First-principles data

With rev-vdW-DF2, we obtain for the band of the Si-O stretch of O bonded to Hf and Si (mixed with the Hf-O stretch of O bonded to Hf and Si; one mode per cell) at the reacting site before the step O-HfI3* + H2O → O-HfI2(OH)* + HI (earlier: HfI4 binds at O-H and loses I as HI) on low-cristobalite SiO2(101) (single-silanol coverage: 4.9 nm⁻²) (1.6 nm² supercell) a mean length of the bonds involved in the stretch of 1.633 Å.

With rev-vdW-DF2, we obtain for the band of the antisymmetric Hf-N stretch of NH2 bonded to Hf (mixed with the rock of NH2 bonded to Hf; one mode per cell) at the reacting site after the step N-Hf(NH2)(NEtMe)2* + NH3 → N-Hf(NH2)2(NEtMe)* + HNEtMe (earlier: Hf(NEtMe)4 binds at N-H and loses NEtMe as HNEtMe, then NH3 replaces the grafted group's NEtMe with NH2, releasing HNEtMe) on β-Si3N4(0001) with NH2 and NH coverages of 6.0 and 6.0 nm⁻² (1.5 nm² supercell) (remark: the product may have lower forms) a mean length of the bonds involved in the stretch of 2.095 Å.

With rev-vdW-DF2, we obtain for the band of the symmetric C-H stretch of CH3 bonded to three Ru (2 modes per cell) at the reacting site before the step AlMe2* → AlMe* + Me* (earlier: AlMe3 monomer dissociates at its bond to Me) on bare Ru(0001) surface (1.0 nm² supercell) (remark: one Me had left the Al atom beforehand, which the equation doesn't show; other bonds also changed, which the equation doesn't show) a mean length of the bonds involved in the stretch of 1.127 Å.

Calculations on the band of the Si-Si stretch of SiH bonded to two Cl and Si (mixed with the motion of the slab's own bonds; symmetric Si-Cl stretch of Cl bonded to Si; one mode per cell) at the reacting site after the step SiHCl3(g) → SiHCl2* + Cl* (at the two atoms of one dimer (bare Si and bare Si)) on Si(001)-(2×1) surface terminated with chlorine except at the reaction site (2.4 nm² supercell) with PBEsol (remark: the product may have lower forms) yield a mean length of the bonds involved in the stretch of 2.370 Å.

With r2SCAN+rVV10, we obtain for the band of the symmetric Al-O stretch of OH bonded to two Al and Ru (mixed with the Al-O stretch of O bonded to two Al and Ru; one mode per cell) at the reacting site after the step O-H* + RuCp2 → O-Ru(C5H5)* + CpH on hydroxylated α-Al2O3(0001), with 15.3 bridging OH per nm² (1.4 nm² cell) (remark: the product may have lower forms) a mean length of the bonds involved in the stretch of 1.855 Å and a Cartesian interatomic force constant along the bond of 8.0 eV/Å².

Calculations on the band of the O-H stretch of hydrogen-bonded OH bonded to Ga and In (one mode per cell) at the reacting site before the step O-AlCl2* + H2O → O-AlCl(OH)* + HCl (earlier: AlCl3 monomer binds at O-H and loses Cl as HCl) on amorphous InGaZnO4 with 6.9 OH per nm² (1.2 nm² cell) with rev-vdW-DF2 (remark: one small patch, and a learned potential made the glass) yield a mean length of the bonds involved in the stretch of 0.997 Å.

With rev-vdW-DF2, we obtain for the band of the antisymmetric Mo-Cl stretch of Cl bonded to Mo and W (one mode per cell) at the reacting site after the step MoCl5 → MoCl4* + Cl* on bare W(110) surface (1.1 nm² supercell) (remark: the product may have lower forms) a mean length of the bonds involved in the stretch of 2.439 Å.